DFT results

Q: What does r²SCAN+rVV10 give for the scandium indium sulfide ScInS2 (space group R-3m)?
A: The density is 4.17 g/cm³, the energy relative to competing phases is 46 meV/atom and the cohesive energy E_c is 4.77 eV/atom.

Q: What does r²SCAN+rVV10 give for Sr2BiCl (space group R-3m)?
A: The total magnetic moment per atom is 0.0 μB per atom.

Q: What does r²SCAN+rVV10 give for the scandium indium selenide ScInSe2 (space group R-3m)?
A: The density is 5.27 g/cm³, the energy relative to competing phases is 36 meV/atom and the cohesive energy E_c is 4.43 eV/atom.

Q: What does r²SCAN+rVV10 give for Ca2PI (space group R-3m)?
A: The theoretical minimum direct band gap is 2.18 eV.

Task: estimate the DFT-r2SCAN result for the zinc tin sulfide Zn2SnS4 (space group I-42m).
Answer: total magnetic moment per atom 0.0 μB per atom

Q: What does DFT-HSE06 give for Ag2SiS3 (space group Cmc2_1)?
A: The volume is 22 Å^3/atom.

Task: estimate the r²SCAN+rVV10 result for the lutetium indium selenide LuInSe2 (space group R-3m).
Answer: total magnetic moment per atom 0.0 μB per atom